We ran GGA-PBEsol on the Pt interstitial in 3C-SiC (in the lowest form on its migration path) (remark: a rival form or path lies close; not checked against measurements) and found that its lowest principal value of the elastic dipole tensor for q = +2, EF = E_VBM (positive = expansive) is 25.5 eV, its intermediate principal value of the elastic dipole tensor (positive = expansive) for charge state +2, Fermi level at the VBM is 26.7 eV and its largest elastic dipole eigenvalue at charge +2, Fermi energy at the valence-band maximum (positive if the lattice expands) is 43.6 eV.